crystal; symmetry; system; functional; net spin on the atom (in its Voronoi cell) [electrons]
monoclinic HfO2; P21/c; Lu on Hf's site next to interstitial Cu, charge +1, spin 1/2, about C1 symmetry, nucleus: Hf with 7 O at 2.05 to 2.20 Å and 1 Cu at 2.55 Å, 2.55 Å from the atom with the most spin; DD-PBE0 on HSE06 geometries; -0.005
4H-SiC; P63mc; B_{Si}-Mg_{Si} complex, 4H polytype, charge -2, spin 1/2, on the quasi-cubic site of Si and the quasi-cubic site of Si, about C1 symmetry, nucleus: C with 4 Si at 1.87 to 1.90 Å, 2.88 Å from the atom with the most spin; r²SCAN on HSE06 geometries; 0.056